{"formula": "clean Si(111)-(2×2) adatom reconstruction", "case": "reaction GeH3SiH3(g) → GeH2SiH3* + H* (dissociative adsorption; GeH2SiH3 goes to the Si adatom and H to the Si rest atom) at an adatom and the nearest rest atom (bare Si and bare Si), A = 1.54 nm² per surface cell", "xc": "transition-state theory on rev-vdW-DF2//r²SCAN+rVV10", "remark": "r2SCAN+rVV10 missed its lab check on barriers", "log10 of the rate constant of crossing the barrier in s⁻¹ (from the adsorbed state, 800 °C)": 11.2, "log10 of the rate constant of crossing the barrier in s⁻¹ (from the adsorbed state, 1000 °C)": 11.4}
{"formula": "α-cristobalite SiO2(101) at a hydroxyl coverage of 4.9 nm⁻² (one OH per silanol Si)", "case": "reaction O-BCl(OH)* + H2O → O-B(OH)2* + HCl (co-reactant's ligand exchange; following O-H* + BCl3 → O-BCl2* + HCl and then O-BCl2* + H2O → O-BCl(OH)* + HCl; the grafted B is bonded to one O of the surface), in-plane supercell area of 1.63 nm²", "xc": "transition-state theory on HSE06-D3(BJ)//r²SCAN+rVV10 with a CCSD(T) cluster correction", "remark": "r2SCAN+rVV10 missed its lab check on barriers", "log10 of the rate constant of crossing the barrier in s⁻¹ (from the adsorbed state, 300 °C)": 7.0, "log10 of the rate constant of crossing the barrier in s⁻¹ (from the adsorbed state, 400 °C)": 7.8}